First-principles data

crystal & space group & case & theory & remark & top optical phonon [cm-1] \\
\hline
Ag$_2$GeS$_2$Te & Cmc2$_1$ & shear strain of +1.5% between the [010] and [001] directions & DFT-PBEsol & without LO-TO splitting & 384 \\
GaFe$_3$ & Immm & - & DFT-r2SCAN & without LO-TO splitting & 291 \\
LiO2Cl & Cmcm & - & HSE06+D3 & without LO-TO splitting & 891 \\
CdSbO$_2$I & P2$_1$/m & - & DFT-r2SCAN & without LO-TO splitting & 563 \\
SnPb$_3$S$_4$ & P4/mmm & - & PET-OMat-S (machine-learned potential) & without LO-TO splitting & 217 \\
TiZnCs$_2$Te$_4$ & I$\bar{4}$2m & - & DFT-HSE06 & without LO-TO splitting & 272 \\
Pd$_2$PtTi & P4/mmm & - & PET-OMAD-S (machine-learned potential) & without LO-TO splitting & 208 \\
Pb$_4$CGe$_3$ & P3m1 & - & DFT (LDA) & without LO-TO splitting & 489 \\